We ran PBEsol on InGa$_2$Al [No. 166] and found that its mean atomic volume is 19.5 Å3/atom. We ran SevenNet-0 (machine-learned potential) on Hf$_2$V$_3$Co [No. 166] (ε_[11$\bar{2}$0] = +1%, uniaxial) and found that its ΔE vs. the undeformed cell is 0.320 meV per atom and its uniaxial stress (+ tensile, − compressive) is 0.639 GPa. When SnGe6Pb [R3m] is calculated with GAM, the density of states N(E) averaged over approximately E$_F$ ± 0.2 eV is 0.209 states/eV per atom. We ran TASK on hexagonal gadolinia [No. 164] (shear strain of +3.38% between the [1$\bar{1}$00] and [0001] directions) and found that its net spin moment is 2.80 μB/atom. When zirconium disilicide [No. 180] is calculated with PBEsol, the bulk resistivity at room temperature is 26.2 μΩ·cm. In experiments on ZrSi2 (phase not stated), the resistivity is 35 μΩ cm (single crystal, high-purity bulk). When Y$_2$RuNiZn [No. 44] (+1% (001) biaxial strain) is calculated with MACE-MPA-0 (machine-learned potential), the mean atomic volume is 19.8 Å3/atom. When Mg$_3$Zn$_4$O$_7$ [No. 160] (under biaxial strain of +3% in the (0001) plane, other dimensions fixed) is calculated with PBEsol (remark: doubtful), the ε$_∞$ (isotropic average) is 4.261 and the n$_∞$ (orientational average) is 2.064. When CsKBe$_2$Br$_6$ [No. 8] (-1.5% (100) biaxial strain) is calculated with PBEsol+D3(BJ), the ΔE vs. the undeformed cell is 2.217 meV per atom and the average of the two in-plane principal stresses (tension taken as positive) is -0.861 GPa.